DFT results

With DFT-HSE06, we obtain for NiIrAs (P4/nmm) a theoretical fundamental gap including spin–orbit effects of 0.00 eV.